{"formula": "monoclinic ScLuAl2O6", "sg": "P21/c", "case": "under 9 GPa pressure", "xc": "r2SCAN meta-GGA", "lattice constant a [Å]": 7.746, "lattice constant b [Å]": 5.188, "lattice constant c [Å]": 5.223, "density [g/cm³]": 5.886, "mean distance to the nearest neighbour [Å]": 1.844, "shortest distance from Al to its first shell of neighbours [Å]": 1.722}
{"formula": "TaMnB4", "sg": "R3m", "case": "+2% biaxial strain in the (0001) plane", "xc": "DFT (PBEsol)", "lattice constant a [Å]": 3.055, "lattice constant c [Å]": 19.88, "density [g/cm³]": 8.655, "mean distance to the nearest neighbour [Å]": 1.926, "shortest distance from B to its first shell of neighbours [Å]": 1.764, "longest distance from B to its first shell of neighbours [Å]": 2.036}
{"formula": "CoNbSe4", "sg": "P-6m2", "case": "-1.5% biaxial strain in the (0001) plane", "xc": "rev-vdW-DF2", "lattice constant a [Å]": 3.381, "lattice constant c [Å]": 11.67, "density [g/cm³]": 6.725, "mean distance to the nearest neighbour [Å]": 2.485, "shortest distance from Co to its first shell of neighbours [Å]": 2.379, "longest distance from Co to its first shell of neighbours [Å]": 2.379}
{"formula": "trigonal Ge2SbGaTe5", "sg": "P3m1", "case": "biaxially strained by +3% in the (0001) plane", "xc": "rev-vdW-DF2", "lattice constant a [Å]": 4.321, "lattice constant c [Å]": 16.09, "density [g/cm³]": 6.223, "mean distance to the nearest neighbour [Å]": 2.958, "shortest distance from Ge to its first shell of neighbours [Å]": 2.966, "longest distance from Ge to its first shell of neighbours [Å]": 3.015}